DFT results

We ran r2SCAN+rVV10 on the band of the In-O stretch of O bonded to Hf and In (one mode per cell) at the reacting site after the step Hf-O-H* + InMe3 → Hf-O-InMe2* + CH4 (earlier: HfCl4 binds at O-H and loses Cl as HCl, then H2O replaces the grafted group's Cl with OH, releasing HCl (three times)) on hydroxylated α-cristobalite SiO2(101) (single silanols, 4.9 OH/nm²) (in-plane cell area of 1.6 nm²) (remark: not checked against measurements; the product may have lower forms; less sure, as it couples to atoms that were held) and found that its infrared band strength per cell for out-of-plane polarisation is 140 km/mol.